Computed values

Q: What does HSE06 give for Y₃RhAgPdGa₃ (P6̄, no. 174) (+0.75% axial strain in the [112̄0] direction)?
A: The density of states within about 0.2 eV of the Fermi level is 0.631 states/eV per atom, the energy relative to the unstrained cell is 0.104 meV/atom and the uniaxial stress, positive in tension is 0.489 GPa.

Task: estimate the r2SCAN+rVV10 result for PtVGeSi (P4mm).
Answer: density of states within about 0.2 eV of the Fermi level 0.622 states/eV per atom